Computed values

## WTa2Si (space group P4_2/nbc), (210) face
r²SCAN results
work function φ: 4.37 eV